When SnNa8O6 in P6_3cm, #185 (temperature: 300) is calculated with HSE06, the HSE06 κph(300 K) along the crystallographic c axis from the Peierls–Boltzmann equation is 2.78 W/(m K). When ordered Sc0.25Ga0.75N in Cm, #8 is calculated with r²SCAN, the hydrostatic piezoelectric coefficient dh is 0.6 pC/N, the largest shear piezoelectric strain constant is 8.3 pC/N and the max. thickness-shear k² is 5.2 %. When the HfK2Te3 (131) surface in C2/m, #12 is calculated with r²SCAN, the surface energy per unit area is 0.20 J/m^2. We ran strained cells' stresses (r²SCAN+rVV10) on Sn2BaS3 in P2_1/m, #11 and found that its AMSET input longitudinal modulus is 64 GPa.